Relaxed structures from a DFT study of N on O's site next to Y on Zr's site in ZrO2 (P21/c); on the O site with 4 Zr at a mean 2.21 Å

They can include metastable forms, forms that only their symmetry keeps from distorting, and reference structures, such as a clean host or a free molecule. Many lattices were held, and may come from another functional. Learned potentials proposed many of the starting structures, and made any amorphous part.

A supercell with the defect (1 N, 95 O, 1 Y and 47 Zr atoms, charge -1, net moment 1 μB), relaxed in HSE06:
144
Lattice="-4.2917 -10.4497 -5.2508 4.2917 -10.4497 5.2508 -11.1685 5.2249 5.2802" pbc="T T T"
Zr -3.37 -10.167 -3.703
O -4.961 -9.097 -2.712
O -4.499 -11.799 -2.469
O -4.499 -6.57 -2.5
O -2.619 -14.772 -1.84
O -7.776 -9.552 -1.82
O -2.607 -9.538 -1.805
O -2.628 -4.352 -1.832
Zr -6.061 -10.673 -1.51
Zr -6.063 -5.445 -1.523
Zr -3.817 -13.286 -1.096
Zr -8.97 -8.058 -1.084
Zr -3.826 -8.054 -1.081
O -2.104 -17.385 -0.788
O -7.259 -12.168 -0.778
O -2.114 -12.162 -0.788
O -12.362 -6.986 -0.806
O -7.255 -6.945 -0.784
O -2.112 -6.942 -0.784
O -5.385 -14.399 -0.113
O -0.234 -14.396 -0.13
O -10.527 -9.189 -0.105
O -5.392 -9.184 -0.103
O -0.224 -9.187 -0.126
O -10.523 -3.956 -0.104
O -5.399 -3.963 -0.116
O -0.226 -4.006 -0.123
O -0.167 -19.552 -0.048
O -4.932 -11.718 0.143
O -10.071 -6.492 0.147
O -4.93 -6.499 0.129
O -3.053 -13.96 0.799
O -8.206 -8.727 0.812
O -3.071 -8.727 0.808
O -13.302 -3.498 0.819
O -8.205 -3.499 0.815
O -3.082 -3.543 0.816
Zr -1.331 -18.061 1.102
Zr -6.495 -12.84 1.116
Zr -1.339 -12.843 1.103
Zr -11.653 -7.611 1.115
Zr -6.497 -7.619 1.112
Zr -1.35 -7.616 1.107
Zr -11.622 -2.383 1.129
Zr -6.486 -2.393 1.108
Zr -1.364 -2.405 1.121
Zr -4.25 -15.45 1.537
Zr 0.914 -15.449 1.523
Zr -9.403 -10.226 1.548
Zr -4.25 -10.231 1.541
Zr 0.893 -10.223 1.509
Zr -9.396 -5.004 1.546
Zr -4.261 -5.016 1.538
Zr 0.904 -5.005 1.515
Zr -4.243 0.226 1.534
O -2.542 -16.566 1.84
O -2.545 -11.352 1.84
O -7.686 -11.339 1.847
O -7.677 -6.108 1.835
O -7.674 -0.892 1.834
O -12.826 -6.11 1.864
O -2.544 -6.128 1.851
O -2.544 -0.898 1.855
O -5.807 -14.327 2.518
O -0.661 -14.338 2.498
O -10.965 -9.093 2.521
O -5.817 -9.106 2.518
O -0.741 -9.103 2.489
O -10.954 -3.878 2.53
O -5.813 -3.884 2.516
O -0.661 -3.899 2.514
O -5.809 1.344 2.515
O -0.213 -11.797 2.746
O -5.349 -17.02 2.766
O -10.505 -11.757 2.782
O -5.361 -11.792 2.767
O -10.499 -6.563 2.771
O -5.359 -6.577 2.758
O -0.207 -6.565 2.751
O -10.501 -1.345 2.774
O -5.352 -1.348 2.761
O -3.484 -14.78 3.432
O -8.635 -9.556 3.433
O -3.498 -9.57 3.442
O 1.554 -9.507 3.362
O -8.633 -4.34 3.442
O -3.488 -4.338 3.439
O -8.627 0.862 3.436
O -8.626 -14.788 3.452
Zr -6.921 -15.899 3.746
Zr -6.918 -10.661 3.742
Zr -1.766 -10.668 3.727
Zr -6.921 -5.45 3.742
Zr -1.774 -5.443 3.736
Zr -6.918 -0.225 3.737
Zr -12.079 -10.665 3.755
Zr -12.073 -5.454 3.754
Zr -12.074 -0.23 3.755
Zr 0.454 -8.048 4.149
Zr -9.836 2.388 4.147
Zr -9.807 -13.267 4.181
Zr -4.673 -13.281 4.167
Zr 0.488 -13.291 4.167
Zr -9.828 -8.058 4.17
Zr -4.678 -8.059 4.167
Zr -9.823 -2.837 4.179
Zr -4.677 -2.838 4.167
O -8.099 -6.969 4.443
O 2.177 -12.255 4.507
O -8.1 -12.156 4.479
O -2.959 -12.174 4.464
O -2.962 -6.952 4.467
O -8.105 -1.726 4.465
O -6.235 -9.182 5.144
O -1.094 -9.175 5.141
O -6.238 -3.958 5.138
O -10.937 -11.695 5.403
O -5.772 -11.715 5.393
O -0.634 -11.714 5.383
O -10.956 -6.504 5.387
O -5.783 -6.488 5.371
O -0.647 -6.48 5.389
O -10.936 -1.295 5.405
O -5.782 -1.272 5.395
N -10.826 3.886 5.5
O 1.253 -8.743 6.04
O -9.062 -8.747 6.055
O -3.917 -8.719 6.07
O -9.055 -3.504 6.059
O -3.908 -3.504 6.06
O -9.068 1.721 6.066
Zr -7.354 -7.605 6.37
Zr -2.202 -7.611 6.368
Zr -7.346 -2.382 6.371
Zr -5.102 -10.228 6.798
Zr -5.106 -5.007 6.796
O -8.59 -6.14 7.012
O -8.544 -11.351 7.108
O -3.37 -6.096 7.085
O -8.545 -0.89 7.105
O -6.683 -9.125 7.772
O -6.604 -3.812 7.75
O -6.156 -6.608 7.966
Y -7.801 -5.389 8.994
